Calculated properties

Task: estimate the DD-r²SCANH result for orthorhombic Ba<sub>3</sub>SSe<sub>2</sub> (Immm, no. 71) (+4.5% [001]/[100] shear strain).
Answer: calculated band gap 3.41 eV